r²SCAN+rVV10//rev-vdW-DF2 predicts that the decomposition of surface-bound MoCl₄ to surface-bound MoCl₃ and Cl on Mo(110) with 10.7 coadsorbed H atoms per nm² (simulation cell of 1.12 nm² in the surface plane) (remark: the same calculation in rev-vdW-DF2 missed its lab check on clean surfaces' barriers) has a transition-state energy referenced to the vapor-phase reactant of -4.22 eV and a transition-state destabilization relative to the clean surface, both energies referenced to the gas (positive = less stable) of 1.51 eV.

optB88-vdW//rev-vdW-DF2 predicts that the decomposition of surface-bound H₂O to surface-bound OH and H on Ru(10-15) with 13.3 coadsorbed O atoms per nm² (simulation cell of 1.35 nm² in the surface plane) (remark: the same calculation in rev-vdW-DF2 missed its lab check on clean surfaces' barriers; the barrier may be too high, as the path starts above the reactants' lowest state; the layer rearranges into a higher form than its reference, and a lower one may exist; the search may have missed a lower arrangement of the layer) has a transition-state energy referenced to the vapor-phase reactant of 1.30 eV and a transition-state destabilization relative to the clean surface, both energies referenced to the gas (positive = less stable) of 1.59 eV.